First-principles data

Ba$_{5}$Te$_{3}$I$_{3}$ [C2/m, #12]
functional: DFT-r2SCAN
density: 4.65 g/cm³
energy above competing phases: 67 meV/atom
cohesive energy: 3.85 eV/atom
states at Fermi level: 0.31 per eV per atom

Ga$_{5}$Lu$_{3}$O$_{12}$ [Ia$\bar{3}$d, #230]
functional: DFT-r2SCAN
net moment: 0.00 μB per atom

CdAlSbSe [R3m]
functional: DFT-HSE06
computed least direct gap: 1.27 eV

Al$_{3}$AgAs$_{2}$Te$_{2}$ [Cm, #8]
functional: DFT-r2SCAN
energy of formation: -0.45 eV per atom